Calculated properties

With Boltzmann equation in PET-MAD, on a structure that the potential relaxed and DFT didn't, we obtain for CsSrSb in P4/nmm (temperature: 300) a mean lattice thermal conductivity at 300 K by the Boltzmann equation in a learned potential of 1.29 W/(m K), a lattice thermal conductivity in its best direction at 300 K by the Boltzmann equation in a learned potential of 1.51 W/(m K), a lattice thermal conductivity in its worst direction at 300 K by the Boltzmann equation in a learned potential of 0.83 W/(m K), a ratio of the best direction's lattice thermal conductivity to the worst's at 300 K by the Boltzmann equation in a learned potential of 1.83, a mean lattice thermal conductivity with one isotope of each element at 300 K by the Boltzmann equation in a learned potential of 1.29 W/(m K) and a mean width of the phonons, as a share of their frequency, at 300 K by the Boltzmann equation in a learned potential of 2.00 %.
Calculations on FeIn3O6 in Ia-3 (temperature: 300, grain: 50) with Boltzmann equation in PET-OMat, on a structure that the potential relaxed and DFT didn't yield a mean lattice thermal conductivity at 300 K by the Boltzmann equation in a learned potential of 7.73 W/(m K), a lattice thermal conductivity in its best direction at 300 K by the Boltzmann equation in a learned potential of 7.73 W/(m K), a lattice thermal conductivity in its worst direction at 300 K by the Boltzmann equation in a learned potential of 7.73 W/(m K), a ratio of the best direction's lattice thermal conductivity to the worst's at 300 K by the Boltzmann equation in a learned potential of 1.00, a mean lattice thermal conductivity with one isotope of each element at 300 K by the Boltzmann equation in a learned potential of 7.73 W/(m K) and a mean width of the phonons, as a share of their frequency, at 300 K by the Boltzmann equation in a learned potential of 2.49 %.